Simulation summary

HSE06 run on kotulskite (palladium monotelluride), (10-10) surface plane, 7.2 Å film (remark: doubtful: it includes the strain energy of another functional's geometry) finished: surface energy per unit area = 0.3 J m-2
BLYP run on MgBe2P2 [#164], (11-20) surface plane, 10.9 Å film (remark: doubtful: it includes the strain energy of another functional's geometry) finished: surface energy per unit area = 0.6 J m-2
PET-OMat-S (machine-learned potential) run on Zr2Al3 [#43], (100) surface plane, 7.2 Å film finished: surface energy per unit area = 1.7 J m-2
HSE12 run on La3In2Ga2 [#12], (010) surface plane, 10.4 Å film (remark: doubtful: it includes the strain energy of another functional's geometry) finished: surface energy per unit area = 1.0 J m-2
PBEsol run on ordered ScTe0.5Se0.5 [#194], (11-20) surface plane, 9.7 Å film finished: surface energy per unit area = 1.0 J m-2
PBEsol run on KCl2 [#12], (010) surface plane, 6.5 Å film finished: surface energy per unit area = 0.3 J m-2
PET-OMat-S (machine-learned potential) run on Hf2Zr2VN5 [#12], (100) surface plane, 13.7 Å film finished: surface energy per unit area = 2.4 J m-2
PBEsol run on Sr4ZnIn [#123], (110) surface plane, 8.4 Å film finished: surface energy per unit area = 0.5 J m-2
HSE12s+SOC run on In4GaP4Sb [#44], (100) surface plane, 8.4 Å film (remark: doubtful: it includes the strain energy of another functional's geometry) finished: surface energy per unit area = 0.6 J m-2
PBEsol run on Ni4Cu3Zn [#139], (100) surface plane, 5.9 Å film finished: surface energy per unit area = 2.1 J m-2
LDA run on ZrNiSi [#186], (11-20) surface plane, 4.0 Å film (remark: doubtful: it includes the strain energy of another functional's geometry) finished: surface energy per unit area = 2.5 J m-2
BEEF-vdW run on CaLa2Ir [#166], (11-20) surface plane, 8.3 Å film (remark: doubtful: it includes the strain energy of another functional's geometry) finished: surface energy per unit area = 0.8 J m-2
HSE06 run on Sr5Au4Ge [P4/mmm], (101) surface, 11.0 Å film (remark: doubtful: it includes the strain energy of another functional's geometry) finished: surface energy per unit area = 0.7 J m-2
r2SCAN run on MgVN2 [#166], (11-20) surface plane, 5.8 Å film finished: surface energy per unit area = 2.1 J m-2
r2SCAN run on MgCd2S2Se [Imm2], (100) surface, 6.2 Å film finished: surface energy per unit area = 0.5 J m-2
r2SCAN run on NbPtSi [#62], (010) surface plane, 3.8 Å film finished: surface energy per unit area = 2.3 J m-2
PBEsol run on monoclinic sodium metathioantimonite [#15], (001) surface plane, 8.5 Å film finished: surface energy per unit area = 0.3 J m-2
PET-OMat-S (machine-learned potential) run on Sc2Ni6B [#225], (111) surface plane, 17.3 Å film finished: surface energy per unit area = 1.7 J m-2
vdW-DF run on In4AlAsSb4 [#44], (100) surface plane, 9.0 Å film (remark: doubtful: it includes the strain energy of another functional's geometry) finished: surface energy per unit area = 0.4 J m-2
PBEsol run on MoRu3Al2 [#123], (110) surface plane, 4.2 Å film finished: surface energy per unit area = 2.7 J m-2
r2SCAN+D3(BJ)-ATM run on Ti2Ru [#63], (010) surface plane, 13.2 Å film finished: surface energy per unit area = 2.8 J m-2
PBEsol run on ordered In0.8Ga0.2Te [#71], (010) surface plane, 6.1 Å film finished: surface energy per unit area = 0.2 J m-2
r2SCAN run on La2InGe [Amm2], (010) surface, 6.9 Å film (remark: doubtful: the cell's symmetry or starting geometry may have kept it from a lower structure) finished: surface energy per unit area = 1.1 J m-2
HISS run on Hf2Co2Au [#127], (101) surface plane, 10.2 Å film (remark: doubtful: it includes the strain energy of another functional's geometry) finished: surface energy per unit area = 2.3 J m-2